Computed values

We ran r²SCAN on Li3Te2 in C2 and found that its magnetic moment per atom is 0.00 μ_B/atom.